Si (elemental silicon), defect pair of substitutional Te and substitutional N, trigonal C_3v center, charge q = +1 by PBEsol at r2SCAN's lattice => ⟨d(N–Si)⟩ (defect N, 3 neighbors, 64-site cell, 1 k-point) 1.840 Å